Simulation summary

ferroelectric orthorhombic HfO₂, Ta incorporated on the Hf sublattice next to Al incorporated on the Hf sublattice (Ta(Hf)–Al(Hf)), charge +1, spin 1/2, about C1 symmetry, nucleus: Hf with 7 O at 2.01 to 2.33 Å, 2.33 Å from the atom with the most spin / PBEsol on HSE06 geometries (remark: the electron may be partly the host's own) / site spin magnetisation (Voronoi-cell integration): -0.005 electrons
ZrHfO₄ [Pc], Ta incorporated on the Hf sublattice (Ta(Hf)), polar orthorhombic phase, Hf and Zr in alternate (001) planes, charge -2, spin 1/2, about C1 symmetry, nucleus: Ta with 6 O at 2.06 to 2.36 Å, part of the defect and with the most spin / PBEsol on HSE06 geometries (remark: this charge is never the stable one) / site spin magnetisation (Voronoi-cell integration): 0.495 electrons
cassiterite (SnO₂), N incorporated on the O sublattice next to In incorporated on the Sn sublattice (N(O)–In(Sn)), charge +3, spin 1/2, about C1 symmetry, nucleus: Sn with 6 O at 2.02 to 2.35 Å, 3.38 Å from the atom with the most spin / HSE06 hybrid DFT / site spin magnetisation (Voronoi-cell integration): 0.002 electrons / integrated s spin density inside the atomic PAW sphere: 0.001 electrons / integrated p spin density inside the atomic PAW sphere: 0.001 electrons / atomic d spin population ρ_d (PAW sphere): 0.001 electrons
beta-Si₃N₄, Hf incorporated on the Si sublattice next to C incorporated on the Si sublattice (Hf(Si)–C(Si)), charge -1, spin 1/2, about Cs symmetry, nucleus: Hf with 5 N at 2.01 to 2.30 Å, part of the defect, 2.97 Å from the atom with the most spin / r2SCAN on HSE06 geometries / site spin magnetisation (Voronoi-cell integration): 0.035 electrons
4H-SiC [P63mc], Sc on Si's site next to vanadium (V, which isn't a vacancy) on Si's site, 4H polytype, charge -1, spin 1/2, on the quasi-cubic site of Si and the quasi-cubic site of Si, about C1 symmetry, nucleus: Si with 4 C at 1.83 to 1.90 Å, 3.15 Å from the atom with the most spin / DD-PBE0 on HSE06 geometries / site spin magnetisation (Voronoi-cell integration): 0.007 electrons
Si-I, interstitial Si next to Bi at a substitutional site (Siᵢ–Bi(Si)), charge 0, spin 1/2, about Cs symmetry, nucleus: Si with 4 Si at 2.32 to 2.37 Å, 5.11 Å from the atom with the most spin, mean of 2 alike / r2SCAN on HSE06 geometries / site spin magnetisation (Voronoi-cell integration): 0.028 electrons
cubic Y2O3 [Ia-3], F on O's site next to Hf on Y's site, charge -2, spin 1, on the Y site with 6 O at a mean 2.28 Å, about C1 symmetry, nucleus: Y with 5 O at 2.26 to 2.34 Å and 1 F at 2.32 Å, 3.69 Å from the atom with the most spin / DD-PBE0 on HSE06 geometries / site spin magnetisation (Voronoi-cell integration): 0.047 electrons
α-quartz SiO2 [P3221], Zr on Si's site next to interstitial O, charge -1, spin 1/2, about C1 symmetry, nucleus: Si with 4 O at 1.59 to 1.63 Å, 2.92 Å from the atom with the most spin / DD-PBE0 on HSE06 geometries / site spin magnetisation (Voronoi-cell integration): -0.001 electrons
monoclinic ZrO₂ [P2₁/c], Ti incorporated on the Zr sublattice next to La incorporated on the Zr sublattice (Ti(Zr)–La(Zr)), charge -2, spin 1/2, about C1 symmetry, nucleus: Zr with 7 O at 2.06 to 2.23 Å, 3.27 Å from the atom with the most spin / HSE06 hybrid DFT / site spin magnetisation (Voronoi-cell integration): 0.000 electrons
rutile TiO₂ [P4₂/mnm], Fe incorporated on the Ti sublattice (Fe(Ti)), charge -1, spin 5/2, about D2h symmetry, nucleus: Ti with 6 O at 1.92 to 2.00 Å, 2.96 Å from the atom with the most spin, mean of 2 alike / HSE06 hybrid DFT / site spin magnetisation (Voronoi-cell integration): -0.001 electrons / integrated s spin density inside the atomic PAW sphere: 0.001 electrons / atomic d spin population ρ_d (PAW sphere): -0.002 electrons
hexagonal La₂O₃ [P-3m1], interstitial O next to Zr incorporated on the La sublattice (Oᵢ–Zr(La)), charge +2, spin 1/2, about C1 symmetry, nucleus: La with 7 O at 2.34 to 2.74 Å, 4.76 Å from the atom with the most spin / r2SCAN on HSE06 geometries / site spin magnetisation (Voronoi-cell integration): 0.003 electrons
zinc-blende InP, In monovacancy next to S incorporated on the P sublattice (V(In)–S(P)), charge 0, spin 1, about Cs symmetry, nucleus: P with 4 In at 2.56 Å, 4.05 Å from the atom with the most spin, mean of 2 alike / DD-PBE0 on HSE06 geometries (remark: the ground state is unsure) / site spin magnetisation (Voronoi-cell integration): 0.046 electrons
zinc-blende SiGe [F-43m], Cr incorporated on the Si sublattice (Cr(Si)), an ordered alloy, charge 0, spin 1, about Td symmetry, nucleus: Ge with 3 Si at 2.39 Å and 1 Cr at 2.48 Å, 2.48 Å from the atom with the most spin, mean of 4 alike / r2SCAN on HSE06 geometries (remark: may be spin-contaminated) / site spin magnetisation (Voronoi-cell integration): -0.155 electrons
sinoite (Si₂N₂O), Mn incorporated on the Si sublattice (Mn(Si)), charge -1, spin 2, about C1 symmetry, nucleus: Si with 1 O at 1.62 Å and 3 N at 1.68 to 1.74 Å, 3.01 Å from the atom with the most spin / HSE06 hybrid DFT / site spin magnetisation (Voronoi-cell integration): 0.011 electrons / integrated s spin density inside the atomic PAW sphere: 0.003 electrons / integrated p spin density inside the atomic PAW sphere: 0.006 electrons / atomic d spin population ρ_d (PAW sphere): 0.002 electrons
HfSiO₄ [I4₁/amd], Cu incorporated on the Hf sublattice (Cu(Hf)), charge -1, spin 1, about C2v symmetry, nucleus: Si with 4 O at 1.61 to 1.63 Å, 2.67 Å from the atom with the most spin / PBEsol on HSE06 geometries / site spin magnetisation (Voronoi-cell integration): 0.001 electrons
diamond-cubic Ge [Fd-3m], N at a substitutional site next to C at a substitutional site (N(Ge)–C(Ge)), at the measured lattice, charge -2, spin 1/2, about C1 symmetry, nucleus: Ge with 4 Ge at 2.45 to 2.48 Å, 4.32 Å from the atom with the most spin / r2SCAN on HSE06 geometries (remark: probably depends on the cell's size) / site spin magnetisation (Voronoi-cell integration): 0.035 electrons